{"compound": "Nb2CSi", "space_group": "Pmmn", "system": "at 12 GPa", "method": "GGA-PBE", "near-Fermi-level density of states (DOS, window half-width ≈ 0.2 eV) [states/eV per atom]": 0.570}
{"compound": "CoGeMnSi", "space_group": "P21", "method": "GGA-PBEsol", "remark": "doubtful", "near-Fermi-level density of states (DOS, window half-width ≈ 0.2 eV) [states/eV per atom]": 0.911, "spin polarisation in the vicinity of the Fermi level [%]": -13.25}
{"compound": "rocksalt yttrium monosulfide", "method": "GGA-PBEsol", "near-Fermi-level density of states (DOS, window half-width ≈ 0.2 eV) [states/eV per atom]": 0.442, "mean Fermi speed [10⁵ m/s]": 8.959}
{"compound": "Ag2AuCuIn", "space_group": "R3m", "system": "at 6 GPa", "method": "GGA-PBEsol", "remark": "doubtful", "near-Fermi-level density of states (DOS, window half-width ≈ 0.2 eV) [states/eV per atom]": 0.264}
{"compound": "NbMoS4", "system": "sheet, +3% uniaxial strain in its plane, at right angles to a shortest lattice vector", "method": "GGA-PBEsol", "near-Fermi-level density of states (DOS, window half-width ≈ 0.2 eV) [states/eV per atom]": 0.471, "energy difference ΔE with respect to the unstrained lattice [meV atom⁻¹]": 9.025, "uniaxial stress (tension positive) [N/m]": 3.281}
{"compound": "Hf3VCN3", "space_group": "Amm2", "system": "+4.5% shear strain between [010] and [001]", "method": "LDA", "near-Fermi-level density of states (DOS, window half-width ≈ 0.2 eV) [states/eV per atom]": 0.428, "spin polarisation in the vicinity of the Fermi level [%]": 2.85, "largest on-site spin moment [μB]": 0.162}
{"compound": "MoW2Zr", "space_group": "P2/m", "system": "at 20 GPa", "method": "GGA-PBEsol", "near-Fermi-level density of states (DOS, window half-width ≈ 0.2 eV) [states/eV per atom]": 0.668, "mean Fermi speed [10⁵ m/s]": 5.684}
{"compound": "NbW", "space_group": "Pm-3m", "system": "at 12 GPa", "method": "optB88-vdW", "remark": "doubtful: the k-mesh, or the interpolation on it, may be too coarse", "near-Fermi-level density of states (DOS, window half-width ≈ 0.2 eV) [states/eV per atom]": 0.535, "enthalpy relative to the Cmmm phase [meV atom⁻¹]": 11.51}